TM gives the (110) surface of Ti2CrZn (P4/mmm) (4.3 Å thick film) a workfunction of 4.3 eV. PBEsol+D3 gives a slab cut parallel to the (110) plane of Ba2AuP (ca. 8 Å thick, in the ordered crystal's own setting, outermost P sites occupied by Bi) (remark: doubtful) a workfunction of 3.1 eV. r2SCAN+SOC predicts that the (100) surface of Rh3BSn (I4/mcm) (5.7 Å thick film) has a workfunction of 4.3 eV. HSE06 hybrid DFT predicts that a (110) film of RhCo (about 9 Å thick ({100} on the underlying cubic axes)) (remark: doubtful) has a workfunction of 4.5 eV. HSE06 hybrid DFT predicts that a (11-20) film of NiSn (about 14 Å thick) has a workfunction of 4.5 eV. DFT (PBEsol) predicts that the (001) surface of AuAg (Pmma) (10.0 Å thick film) (remark: doubtful) has a workfunction of 5.0 eV. r2SCAN meta-GGA predicts that the (110) surface of HfTi2C2N (I4mm) (8.8 Å thick film) has a workfunction of 3.6 eV. optB86b-vdW predicts that the (100) surface of CaIrPtSi2 (P4/nmm) (6.1 Å thick film) has a workfunction of 4.3 eV. DFT (PBEsol) gives the (11-20) surface of SrPt2Si (P6222) (4.1 Å thick film) a workfunction of 3.1 eV. r2SCAN+D3(BJ)+SOC gives the (11-20) surface of YScAu2Ge2 (P3m1) (6.5 Å film) a workfunction of 4.3 eV. HISS predicts that the (110) surface of Mn2FeGe (F-43m) (8.0 Å thick film) (remark: doubtful) has a workfunction of 4.4 eV. HSE06 hybrid DFT gives the (110) surface of Pt2Ni3Al5 (P2/m) (8.2 Å thick film) a workfunction of 4.5 eV. HSE06 hybrid DFT gives the (11-20) surface of CaZn (R-3m) (4.3 Å thick film) a workfunction of 3.0 eV. HSE06 hybrid DFT gives the (001) surface of YAuSi (Pnma) (11.6 Å film) a workfunction of 3.1 eV. MS-PBEl gives the (110) surface of Mg4ScZn5 (P4/mmm) (9.2 Å thick film) (remark: doubtful: the cells may differ in a second way, such as a distortion that only some of them made, so their differences needn't come from the stated change) a workfunction of 3.7 eV. DFT-LDA predicts that the (010) surface of Sr2Pd2Zn3 (C2/m) (10.3 Å thick film) has a workfunction of 2.6 eV.